Zr2VCN (space group #5)
functional: r2SCAN-L
remark: doubtful: it includes the strain energy of another functional's geometry
E_f: -0.97 eV/atom

NiGaGe (space group P4/nmm)
functional: r2SCAN+rVV10
electronic DOS in a window of about ±0.2 eV centered on the Fermi energy: 0.347 states/eV per atom

NaRbS (space group #131)
functional: DFT-LDA
calculated VBM–CBM gap: 1.32 eV

Cs2Li2SSe (space group #99)
functional: BLYP
conduction-band effective mass: 0.29 m₀

BaFeAsO6 (space group P312)
functional: r2SCAN+rVV10
remark: not the ground state
conduction-band effective mass: 1.28 m₀

Sr2AuP (space group #225)
functional: TM
calculated smallest valence-to-conduction band gap at the same k-point: 1.014 eV

Ti3Co2Cu (space group #123), -3% isotropic strain within the (001) plane
functional: PET-OMat-S (machine-learned potential)
remark: without LO-TO splitting
ω_max(Γ): 285 cm⁻¹

SrMg4 (space group #69)
functional: HSE12s
calculated VBM–CBM gap: 0.00 eV

Nb3VO10 (space group #1)
functional: SevenNet-0 (machine-learned potential)
V/N: 22.5 A^3/atom

CdZn3Se2Te2 (space group Pm)
functional: r²SCAN
remark: without LO-TO splitting
ω_max(Γ): 208 cm⁻¹

WSnS2Se2 (space group #164), lattice fixed to that of VSnS2Se2
functional: r2SCAN+rVV10
remark: without LO-TO splitting
ω_max(Γ): 371 cm⁻¹

Cd4Hg2S3TeSe2 (space group #8), -2.4% isotropic strain within the (001) plane
functional: r²SCAN
remark: without LO-TO splitting
ω_max(Γ): 291 cm⁻¹

Sn4S5 (space group #87), +2.4% isotropic strain within the (110) plane
functional: HSE
remark: doubtful: the cells may differ in a second way, such as a distortion that only some of them made, so their differences needn't come from the stated change
electronic DOS in a window of about ±0.2 eV centered on the Fermi energy: 0.094 states/eV per atom
energy relative to the unstrained structure: -4.177 meV atom⁻¹
direction-averaged in-plane stress σip (positive for tension): 0.806 GPa

Al3PAs2 (space group #186)
functional: GFN1-xTB (tight binding)
remark: without LO-TO splitting
ω_max(Γ): 429 cm⁻¹

SrAg2Au2 (space group #139)
functional: PET-MAD-S 1.6 (machine-learned potential)
lowest zone-centre optic mode frequency (negative when imaginary): 65.97 cm⁻¹

Mg3Zn4Te7 (space group #160)
functional: GGA-PBEsol
lowest zone-centre optic mode frequency (negative when imaginary): 19.97 cm⁻¹
mean phonon thermal conductivity κph at a temperature of 300 K: 6.630 W m-1 K-1
lattice thermal conductivity perpendicular to the c axis at 300 K: 7.149 W m-1 K-1
κl,avg (300 K, no isotope scattering): 6.809 W m-1 K-1

KCd2InSe2S2 (space group Fmm2)
functional: HSE12
calculated VBM–CBM gap: 2.18 eV

ScPtAgIn (space group #216)
functional: BEEF-vdW
E_f: -0.60 eV/atom

BaSrPCl (space group R3m)
functional: r²SCAN
conduction-band effective mass: 0.49 m₀

Re3S3SeTe2 (space group Cm)
functional: r2SCAN+D3(BJ)
E_f: -0.25 eV/atom

HfNi3Zn4 (space group #139), lattice fixed to that of HfTi3Zn4
functional: GGA-PBEsol
total magnetic moment per atom: 0.00 Bohr magnetons per atom

Li2CdSiSe3Te (space group #8)
functional: r²SCAN
V/N: 25.4 A^3/atom

ZnGaAsS (space group #160)
functional: HSE
calculated VBM–CBM gap: 1.95 eV

HfTa2Nb2 (space group #12)
functional: GGA-PBEsol
lowest zone-centre optic mode frequency (negative when imaginary): 59.17 cm⁻¹